First-principles data

a-Si-Zr-Ca-O-N (cation ratio Si:Zr:Ca = 65:25:10, N/(N+O) = 0.44) / r2SCAN with HSE06's shift (remark: a learned potential made the glass) / calculated Tauc optical gap 3.73 eV / n (λ = 633 nm) 1.975
a-AlLaTiO$_x$ (Al:La:Ti = 67:24:9) / r2SCAN with HSE06's shift (remark: a learned potential made the glass) / calculated Tauc optical gap 4.59 eV / n (λ = 633 nm) 1.838
a-Al-Si-O-N (cation ratio Al:Si = 55:45, N/(N+O) = 0.29) / r2SCAN with HSE06's shift (remark: a learned potential made the glass) / calculated Tauc optical gap 5.28 eV / n (λ = 633 nm) 1.748
amorphous Ta77Hf23 oxide / r2SCAN with HSE06's shift (remark: a learned potential made the glass) / calculated Tauc optical gap 4.80 eV / n (λ = 633 nm) 2.097